According to HSE06, interstitial H in the GeO2/Ge(111) interface region (6.2 Å into the Ge from interface 1, bonded to 2 Ge at charge +1, bonded to 1 Ge at charge -1) (remark: one site in one model; a metastable level; this method missed its lab check) has a vertical level above valence band of Ge (charge +1 to 0) of 0.57 eV, a relaxation energy after the vertical transition (charge +1 to 0) of 0.06 eV, a vertical level above valence band of Ge (charge 0 to +1) of 0.45 eV, a relaxation energy after the vertical transition (charge 0 to +1) of 0.06 eV and a mass-weighted displacement ΔQ between the charge states (+1/0) of 1.7 amu^½ Å.

At the HSE06 level, V_Ge near the HfO2/Ge(001) interface (1.8 Å into the Ge from interface 1, the upper (001) face of Ge against HfO2, at a site bonded to 4 Ge) (remark: one site in one model; one charge is only metastable; includes a wider rearrangement of the stack; not converged with the cell's size; this method missed its lab check; includes rebonding) shows a vertical level above valence band of Ge (charge -3 to -4) of 1.33 eV, a relaxation energy after the vertical transition (charge -3 to -4) of 0.14 eV, a vertical level above valence band of Ge (charge -4 to -3) of 0.91 eV, a relaxation energy after the vertical transition (charge -4 to -3) of 0.28 eV and a mass-weighted displacement ΔQ between the charge states (-3/-4) of 9.5 amu^½ Å.